Computed values

* LaCuP (No. 194): PET-OMAD-S (machine-learned potential) compression modulus 94 GPa